Formula  Space group  System  Method  Remark  Result
Mo3Si  Pm-3n  W migration by the vacancy mechanism, on Mo's site, paired with a vacancy of Mo  RPBE on r²SCAN geometries  not checked against measurements; an upper bound; activation energies built on it missed their lab check  migration barrier (along [100]) 3.00 eV; upper bound on the migration barrier (in all three dimensions) 3.20 eV; top of the highest hop in which the guest moves (above the lowest guest-vacancy pair) 1.43 eV
hydrogen-terminated germanium (110) with one Ge-H bond per top-layer atom  -  etch step (*Ge)(*GeH)2GeH + H(g) → Ge-H-Ge, with the radical bridging the two atoms whose bond has parted (H• breaking the Ge-Ge chain bond), 1.36 nm² cell  r²SCAN+rVV10  not checked against measurements  reaction energy (from the separated reactants to the product) -0.58 eV
Ru(dmbd) adsorbed on Al/Ru-terminated RuAl(110)  -  dmbd: 2,3-dimethylbutadiene  optB88-vdW//rev-vdW-DF2  the same calculation in rev-vdW-DF2 missed its lab check  formation energy (against Ru(s), CH4(g) and H2(g)) 4.80 eV
aqueous cleavage of the Si-O bond of Si(OH)2-O in the ring Si(OH)2O(SiH2O)4 (a cluster model of SiO2) by HF2⁻ with NH4⁺  -  3 further explicit waters, etchant at 1 mol/L, its parts already together, associative path  LC-ωPBE-D3(BJ)/SMD//B3LYP-D4  this method missed its lab check  Gibbs energy of the reactant complex relative to the separated reactants (25 °C) 7.2 kJ/mol; Gibbs energy of the first transition state relative to the separated reactants (Si-F forms, 25 °C) 47.1 kJ/mol; Gibbs energy of the first intermediate relative to the separated reactants (adduct, 25 °C) 27.3 kJ/mol; Gibbs energy of the second intermediate relative to the separated reactants (adduct, 25 °C) 32.2 kJ/mol; Gibbs energy of the third transition state relative to the separated reactants (Si-O breaks, 25 °C) 43.6 kJ/mol; Gibbs energy of the product complex relative to the separated reactants (25 °C) 16.4 kJ/mol
6L WS₂ stack with AbA BcB CaC BcB AbA BcB stacking  -  sites lettered from the bottom, anions in capitals  HSE06-D3(BJ) on r²SCAN+rVV10 geometries  not checked against measurements  electrostatic potential step (vacuum above minus below) -46.9 mV; out-of-plane 2D polarization (positive upward) -0.415 pC/m
polar orthorhombic (Pca21) ZrO₂ with Si on 3.12% of the cation sites and Ce on 3.12% of the cation sites  -  stress-free, one quasi-random Zr30SiCeO64 cell  r²SCAN  -  mean static permittivity (at fixed strain) 27.7; static permittivity along the long axis a (at fixed strain) 22.0; static permittivity along b (at fixed strain) 30.0; static permittivity along the polar axis c (at fixed strain) 31.1
scission of surface-bound CHCHC into surface-bound CHC and CH on Ir(211) predosed with O to 5.5 atoms/nm²  -  1.09 nm² cell  r²SCAN+rVV10//rev-vdW-DF2  not checked against measurements  reaction energy (each species adsorbed separately) -0.25 eV
one Re atom on free-standing monolayer 1H-MoS2 with three empty S columns about one ring  -  at the transition state for passing through  r²SCAN+rVV10  -  deformation energy of the sheet 5.43 eV
amorphous InGaZnO₄ slab bearing 6.9 OH per square nanometer of surface  -  band of the Ga-O stretch of OH bonded to Ga (one mode per cell) at the reacting site before the step O-H* + Si2Cl6 → O-Si(SiCl3)Cl2* + HCl (SiCl3 = trichlorosilyl), 1.2 nm² cell  GGA-PBEsol  not checked against measurements; one small patch, and a learned potential made the glass  infrared intensity (per cell, field normal to the surface) 19 km/mol
COOH adsorbed on the Mo(321) surface precovered with 3.6 × 10^14 N(CH₃)₂/cm²  -  1.11 nm² cell  RPBE//rev-vdW-DF2  the same calculation in rev-vdW-DF2 missed its lab check on clean surfaces  formation energy (against H2O(g), CH4(g) and H2(g)) 1.74 eV; change in adsorption energy from the clean surface (positive if weaker) 0.52 eV
wurtzite gallium mononitride  -  Ir on the Ga site (Ir_{Ga}), charge -1, spin 3/2, about C3v symmetry, nucleus: Ga with 4 N at 1.95 Å, 5.25 Å from the atom with the most spin  r²SCAN on HSE06 geometries  the isotropic part lacks core polarization; in a test radical the isotropic part was over 25% off the all-electron value  isotropic ⁶⁹Ga hyperfine coupling a 8.48 MHz; axial ⁶⁹Ga hyperfine coupling b (A∥ = a + 2b) 0.48 MHz
an O vacancy near the interface of amorphous La2O3 on amorphous SiO2  -  2.4 Å into the amorphous La2O3 from interface 1, total charge 0, reaction: the O vacancy + H2 → 2 H on its cations  r²SCAN  one path at one site in one model; a doubtful saddle; no saddle lies above both ends; a lower spin state wasn't relaxed; not checked against measurements  reverse barrier 1.66 eV
carbon  Fd3̄m  substitutional I atom (I_{C})  r²SCAN  this charge state isn't settled  Bader charge of the I atom (defect charge +3) 1.74 e; Bader charge of the I atom (defect charge +2) 1.69 e; Bader charge of the I atom (defect charge +1) 1.66 e; Bader charge of the I atom (defect charge 0) 1.64 e; Bader charge of the I atom (defect charge -1) 1.63 e; Bader charge of the I atom (defect charge -2) 1.81 e
amorphous SiO2 with 1.4 free OH per nm²  -  etch step (*O)2Si(OH)2 + H2O(g) → (*O)Si(OH)3 + *OH (H2O breaking the Si-O back bond, with a neighbouring group of the surface as the proton's relay; once the site has reacted with 1 H2O), at the Si that starts bonded to O at 1.61, O at 1.63, O at 1.63 and O at 1.64 Å, whose 1.63 Å bond breaks, 1.45 nm² cell  HSE06-D3(BJ)//r²SCAN+rVV10  r2SCAN+rVV10 missed its lab check on barriers; a higher saddle may lie on the way; one patch of a glass that a learned potential made; one site of one small amorphous model; other bonds change too; the saddle covers only a later part of the step; the surface is metastable, as it has a lower form  activation barrier (from the adsorbed state) 2.18 eV; transition-state energy (relative to the separated reactants) 1.52 eV
Re_4/CH₃–Si(111) (one CH₃ on each top-layer Si atom)  -  lowest form found, unreacted with the surface  GGA-PBEsol  the same calculation in r2SCAN+rVV10 missed its lab check; may include a change of the surface itself  energy per atom relative to the bulk metal 4.72 eV; binding energy per atom against free atoms (positive if bound) 4.07 eV
single Nb adatom at a close-packed step on vicinal W(110)  -  -  transition-state theory on PBEsol with r²SCAN+rVV10's prefactor  the same calculation in r2SCAN+rVV10 missed its lab check on barriers  rate per path of hopping along the step's foot (25 °C) 2.9 s⁻¹; rate per path of hopping along the step's foot (100 °C) 730 s⁻¹; rate per path of hopping along the step's foot (250 °C) 410000 s⁻¹; rate per path of hopping along the step's foot (400 °C) 1.4e+07 s⁻¹